First-principles data

| Formula | Space group | Case | Method | Defect formation enthalpy ΔH$_{f}$ [eV] |
|---|---|---|---|---|
| Pt6PdSn | P4/mmm | neutral Pd vacancy, 32-atom cell, from the pure elements | PET-OMat-S (machine-learned potential) | 0.8 |